## Sr₃GeBr₂ [C2/m]
HSE06 results
volume: 35.1 Å³/atom

## Li4Ca2MgSi2N6 [C2/m], temperature: 300, mass of: Si, mass: 72.6
Boltzmann equation in r²SCAN, with Si's mass set to 72.6 results
share of the lattice thermal conductivity that is tunnelling between modes at 300 K by the Boltzmann equation in r2SCAN, with one element's mass changed: 5.00 %
share of the heat-carrying phonons' scattering that is by four-phonon collisions at 300 K by the Boltzmann equation in r2SCAN, with one element's mass changed: 6.0 %
free path beyond which half of the heat is carried at 300 K by the Boltzmann equation in r2SCAN, with one element's mass changed: 34.7 nm
lattice thermal conductivity along a at 300 K by the Boltzmann equation in r2SCAN, with one element's mass changed: 7.91 W/(m K)
lattice thermal conductivity along b at 300 K by the Boltzmann equation in r2SCAN, with one element's mass changed: 7.59 W/(m K)
lattice thermal conductivity along c at 300 K by the Boltzmann equation in r2SCAN, with one element's mass changed: 8.78 W/(m K)